Simulation summary

We ran r2SCAN molecular dynamics on one impact of a neutral 25 eV Xe atom on fluorinated (1̄11) facet of m-HfO₂ carrying 18.3 F per nm² (normal incidence, aim point 0.1 Å from the highest-lying Hf, line–atom distances 0.54 Å (F, 1.8 Å above top) and 0.10 Å (Hf, at top), 0 K slab, depth = distance below the highest host atom, negative when above) (remark: the total energy wasn't well conserved; one trajectory, not a mean) and found that its ΔPE at 77.2 fs is 13.12 eV, its ΔPE at 104.1 fs is 10.27 eV, its ΔPE at 144.9 fs is 15.38 eV, its ΔPE at 186.9 fs is 13.72 eV, its ΔPE at 228 fs is 12.48 eV and its ΔPE at 270 fs is 11.50 eV.